Compound, Symmetry, System, Method, Remark, Result
2H-aluminum nitride, -, "V(N)–Ga(Al) pair, charge +2, spin 1/2, about Cs symmetry, nucleus: N with 3 Al at 1.88 to 1.91 Å and 1 Ga at 1.90 Å, 1.9 Å from the atom with the most spin", r2SCAN on HSE06 geometries, in a test radical the isotropic part was over 25% off the all-electron value, isotropic ¹⁴N hyperfine coupling a 6.79 MHz; axial ¹⁴N hyperfine coupling b (A∥ = a + 2b) 2.75 MHz
wurtzite GaN, P63mc, "Si on Ga's site next to interstitial N, charge +1, spin 1/2, about Cs symmetry, nucleus: N with 4 Ga at 1.92 to 1.95 Å, 2.85 Å from the atom with the most spin, mean of 2 alike", PBEsol on HSE06 geometries, -, isotropic ¹⁴N hyperfine coupling a 4.48 MHz; axial ¹⁴N hyperfine coupling b (A∥ = a + 2b) 1.43 MHz; quadrupole coupling eQVzz/h of ¹⁴N -0.60 MHz; net spin on the atom (in its Voronoi cell) 0.026 electrons